Calculated properties

With r²SCAN ΔSCF on r²SCAN+rVV10 geometries, we obtain for a surface Al atom (bonded to 4 O, and to O of the adsorbate; 1.7 Å below the adsorbate-free surface's top heavy atom) beside intact adsorbed AlMe2(OiPr) on a-Al₂O₃ (7.2 OH/nm²) (areal coverage of 0.90 per square nanometer) (remark: its lab check passed, but had no case like this; one small patch, and a learned potential made the glass; the surface is metastable, as it has a lower form; a bond of the surface opens) an Al 2p3/2 core-level shift with respect to the substrate line of 0.58 eV, an initial-state term of ΔE_B(Al 2p3/2) relative to the substrate line of 0.48 eV and a final-state (screening) contribution to the Al 2p3/2 binding energy shift from the substrate line of 0.10 eV.
Calculations on an Al atom (bonded to C and 2 Cl, and to Ni of the surface) of intact adsorbed AlMeCl2 on bare NiAl (110) substrate (areal coverage of 1.08 per square nanometer) with PBEsol ΔSCF on r²SCAN+rVV10 geometries (remark: its lab check passed, but had no case like this) yield an Al 2p3/2 core-level shift with respect to the substrate line of 0.80 eV.
Calculations on a surface Al atom (bonded to 6 Ru and 4 Al, and to C of the adsorbate; level with the adsorbate-free surface's top heavy atom) beside reacted Pt(MeCp)Me3 (split into C8H12Pt (on Al and Ru), CH3 (on Al and Ru) and H (on Ru)) on bare RuAl(110) (coverage 1.00 per nm²) with RPBE ΔSCF on r²SCAN+rVV10 geometries (remark: its lab check passed, but had no case like this; other products may be lower) yield an Al 2p3/2 core-level shift with respect to the substrate line of 0.57 eV.
With PBEsol ΔSCF on r²SCAN+rVV10 geometries, we obtain for an Al atom (in AlBr2; bonded to 2 Br, and to 3 N of the surface) of the adsorbed product of the step N-H* + AlBr3 → N-AlBr2* + HBr on (10-10) surface of AlN with one NH₂ group bound to each outermost aluminum atom and one hydrogen atom to each outermost nitrogen atom (areal coverage of 1.08 per square nanometer) (remark: its lab check passed, but had no case like this; the product may have lower forms) an Al 2p3/2 core-level shift with respect to the substrate line of 1.17 eV.
Calculations on an Al atom (in CH3Al; bonded to C, and to 2 O of the surface) of the adsorbed product of the step O-AlMe2* + H → O-AlMe* + CH4 (earlier: AlMe3 monomer binds at O-H and loses Me as CH4) on α-cristobalite SiO₂(101) surface with 4.9 single silanol groups per nm² (areal coverage of 0.61 per square nanometer) with HSE06 ΔSCF on r²SCAN+rVV10 geometries (remark: not checked against measurements; the product may have lower forms) yield an Al 2p3/2 CLS (ref. Al bonded to 3 C in TMAl gas) of 0.17 eV.
Calculations on an Al atom (in C4H10AlO; bonded to O and C, and to 2 F of the surface) of reacted AlMe2(OiPr) (split into C4H10AlFO (with F from the slab, on F) and CH3 (on Si)) on β-Si3N4(0001) with 6.0 F and 6.0 NH per nm² (areal coverage of 0.67 per square nanometer) with r²SCAN ΔSCF on r²SCAN+rVV10 geometries (remark: not checked against measurements; other products may be lower) yield an Al 2p3/2 binding energy shift vs. gaseous dimethylaluminum isopropoxide (reference Al bonded to O and 2 C) of -0.06 eV, an initial-state part of the Al 2p3/2 shift (relative to Al bonded to O and 2 C in gaseous AlMe2(OiPr)) of 0.50 eV and a final-state (screening) part of the Al 2p3/2 shift (relative to Al bonded to O and 2 C in gaseous AlMe2(OiPr)) of -0.56 eV.